| crystal | space group | functional | shortest distance from C to its first shell of neighbours [Å] | longest distance from C to its first shell of neighbours [Å] |
|---|---|---|---|---|
| C28H16N2 | C2/c | r2SCAN+D3(BJ) | 1.080 | 1.431 |
| C7H6Cl4N2O2 | Cc | HSE06+D3 | 1.080 | 1.576 |
| C14H8S6 | P21/c | r2SCAN+D3(BJ) | 1.077 | 1.439 |